* Gd2WO6 (P212121), interstitial H: DFT-r2SCAN binding energy of one added H atom -0.85 eV, volume that one added H atom takes up 2.5 Å³, change of the cell's net moment with one H atom added 1 μB
* BaRu3Sn6 (No. 63), H interstitial: DFT-r2SCAN binding energy of one added H atom -0.05 eV, volume that one added H atom takes up 5.2 Å³, change of the cell's net moment with one H atom added 0.00 μB
* ScPdPt6 (No. 123), H interstitial: DFT-r2SCAN binding energy of one added H atom -0.30 eV, volume that one added H atom takes up 4.2 Å³, change of the cell's net moment with one H atom added 0.00 μB
* MgRh6SiAs3 (No. 187), H interstitial: DFT-r2SCAN binding energy of one added H atom -0.52 eV, volume that one added H atom takes up 2.7 Å³, change of the cell's net moment with one H atom added 0.00 μB